Calculated properties

Formula, Case, Functional, Remark, Segregation energy from substitutional solution in bulk ruthenium (negative when the solute is bound) [eV]
In solute at the (101̄2)[12̄10] symmetrical tilt grain boundary in hcp Ru, "Ru-site substitution at the loosest site, GB area per solute 0.69 nm²", DFT-r2SCAN, this method missed its lab check, -0.68